First-principles data

formula & system & theory & remark & calculated band gap (counting any defect levels) [eV] \\
\hline
P42/nmc tetragonal HfO2, Gd on 6.25% of cation sites, compensating O vacancies on 1.56% of O sites & -1% biaxial strain relative to the polar phase's (001) plane, lowest-energy orientation for this phase, one Hf30Gd2O63 SQS cell & HSE06 on r2SCAN+rVV10 geometries & not checked against measurements; the tetragonal cell is distorted, and is tetragonal only on average; 4f levels left out & 6.15 \\